amorphous Al$_2$O$_3$ with 7.2×10¹⁴ OH/cm², reaction [C6H5O]* + MoO2Cl2 → Cl* + [C6H5O]MoO2Cl at a full inhibitor layer of phenol (bound by phenol + OH* → C6H5O* + H2O; 3.6 per nm²), less one molecule per cell,, 1.11 nm² cell
functional: r2SCAN+rVV10
remark: one patch of a glass that a learned potential made; the slab has a lower form
reacting Mo-O distance at the transition state: 2.15 Å
reacting Cl-Al distance at the transition state: 2.91 Å
reacting Mo-Cl distance at the transition state: 2.41 Å
reacting O-Al distance at the transition state: 1.87 Å

amorphous SiO2 with 4.1 OH per nm², reaction [C4H7O2]* + MoCl5 → Cl* + [C4H7O2]MoCl4 at a full inhibitor layer of butanoic acid (bound by nPrCOOH + OH* → C4H7O2* + H2O; 3.4 per nm²), 1.45 nm² cell
functional: r2SCAN+rVV10
remark: an unconfirmed saddle; one patch of a glass that a learned potential made; the slab has a lower form
reacting Mo-O distance at the transition state: 2.35 Å
reacting Cl-Si distance at the transition state: 2.35 Å
reacting Mo-Cl distance at the transition state: 2.55 Å
reacting O-Si distance at the transition state: 1.98 Å